Computed values

At the r2SCAN+rVV10 level, the band of the Hf-O stretch of OH bonded to Hf (the higher in wavenumber of 2 such; one mode per cell) at the reacting site before the step Hf-O-H* + SiMe3(NMe2) → Hf-O-SiMe3* + HNMe2 (earlier: HfCl4 binds at O-H and loses Cl as HCl, then H2O replaces the grafted group's Cl with OH, releasing HCl (three times)) on α-cristobalite SiO2(101) with a single-silanol density of 4.9 nm⁻² (1.6 nm² surface cell) (remark: such values missed their lab check in r2SCAN+rVV10; less sure, as it couples to atoms that were held) shows a harmonic wavenumber of 698 cm-1 and a harmonic wavenumber with D in place of H of 679 cm-1.
At the r2SCAN+rVV10 level, the band of the rock of CH2 bonded to C and three Mo (one mode per cell) at the reacting site after the step Et* → CH2=CH2* + H* (earlier: Et is adsorbed alone) on clean (110) surface of molybdenum (1.1 nm² surface cell) (remark: such values missed their lab check in r2SCAN+rVV10; the product may have lower forms) shows a harmonic wavenumber of 667 cm-1 and a harmonic wavenumber with D in place of H of 506 cm-1.
According to r2SCAN+rVV10, a gain peak (mostly the antisymmetric deformation of CH3 bonded to Si) in the infrared difference spectrum (after less before, reacting groups only, field normal to the surface, 20 cm-1 line width) of the step SiMe3(NMe2) → SiMe3* + NMe2* on pristine (0001) face of beta-Si3N4 (1.5 nm² surface cell) (remark: such values missed their lab check in r2SCAN+rVV10; the product may have lower forms) has a harmonic wavenumber of 1423 cm-1.
At the r2SCAN level, a P dopant on a Si site paired with the H interstitial (P_Si–H_i) in zircon (ZrSiO4) (charge 0, Cs symmetry, local vibrational mode: the highest of 5, mainly a stretch of P-H) (remark: rough, as the stretch pulls hard on its neighbours) shows a harmonic wavenumber of 2597 cm-1 and a harmonic wavenumber (D in place of the defect's H) of 1859 cm-1.
At the PBEsol level, the band of the C-H stretch of CH bonded to two C and Ru (5 modes per cell) at the reacting site after the step RuCp2 → Ru(C5H5)* + C5H5* on clean (111) surface of iridium (1.0 nm² surface cell) (remark: such values missed their lab check in r2SCAN+rVV10; the product may have lower forms) shows a harmonic wavenumber (intensity-weighted mean) of 3159 cm-1.
According to PBEsol at r2SCAN's lattice, C on Si's site next to vanadium (V, which isn't a vacancy) on Si's site in 4H-SiC [P63mc] (4H polytype, charge +1, Cs symmetry, local vibrational mode: the 2nd highest of 6 found about its light atoms, mostly of atoms other than the defect's C, in a phonon gap) (remark: its lab check passed, but had no case like this; the defect has a further local mode, which wasn't calculated) has a harmonic wavenumber of 716 cm-1.
At the rev-vdW-DF2 level, the band of the Ga-O stretch of O bonded to Ga and Zn (mixed with the motion of the slab's own bonds; Zn-O stretch of O bonded to Ga and Zn; one mode per cell) at the reacting site after the step O-H* + O-ZnEt* → (O)2Zn* + C2H6 (earlier: ZnEt2 binds at O-H and loses Et as C2H6) on amorphous InGaZnO4 with a surface OH density of 6.9 nm⁻² (1.2 nm² surface cell) (remark: such values missed their lab check in r2SCAN+rVV10; one small patch, and a learned potential made the glass; the product may have lower forms) shows a harmonic wavenumber of 597 cm-1.
According to r2SCAN+rVV10, the band of the O-H stretch of weakly hydrogen-bonded OH bonded to Al (one mode per cell) at the reacting site after the step O-H* + HfCl4 → O-HfCl3* + HCl on hydroxylated α-Al2O3(1-102), with 4.1 terminal OH and 4.1 bridging OH per nm² (1.2 nm² cell) (remark: such values missed their lab check in r2SCAN+rVV10; the product may have lower forms) has a harmonic wavenumber of 3838 cm-1 and a harmonic wavenumber with D in place of H of 2793 cm-1.
According to HSE06 at r2SCAN's lattice, a B dopant on a Ga site paired with a Cd dopant on a Ga site (B_Ga–Cd_Ga) in wurtzite GaN [P63mc, No. 186] (charge -1, C1 symmetry, local vibrational mode: the highest of 7, mainly a stretch of N-B) has a harmonic wavenumber of 851 cm-1.
According to PBEsol, the band of the symmetric Ge-Si stretch of SiH2 bonded to two Ge (one mode per cell) at the reacting site before the step SiH2* → SiH* + H* (bridging neighbouring atoms of two dimers in one row (Ge and Ge)) on Si(001)-(2×1) with its outermost layer of Ge, otherwise bare (2.4 nm² surface cell) (remark: less sure, as it couples to atoms that were held) has a harmonic wavenumber of 307 cm-1.
At the PBEsol level, the band of the C-C stretch of CH bonded to two C and Ru (mixed with the bend of CH bonded to two C and Ru; the 4th highest in wavenumber of 4 such; one mode per cell) at the reacting site after the step C5H5* → C5H4* + H* (earlier: Cp is adsorbed alone) on clean (0001) surface of ruthenium (1.0 nm² surface cell) (remark: such values missed their lab check in r2SCAN+rVV10; the product may have lower forms) shows a harmonic wavenumber of 924 cm-1.
At the PBEsol level, the band of the O-H stretch of OH bonded to Hf and Ru (one mode per cell) at the reacting site after the step O-H* + Ru(EtCp)(dmpd) → O-Ru(EtCp)* + Hdmpd (dmpd = 2,4-dimethylpentadienyl) on hydroxylated monoclinic HfO2(-111) with terminal and bridging OH densities of 2.3 and 2.3 nm⁻² respectively (1.3 nm² surface cell) (remark: such values missed their lab check in r2SCAN+rVV10; the product may have lower forms) shows a harmonic wavenumber of 3718 cm-1.